According to DFT-PBE, a (100)-oriented orthorhombic Ni₂GeSi surface (Pmn2₁) (5.0 Å thick) has a work function of 4.29 eV.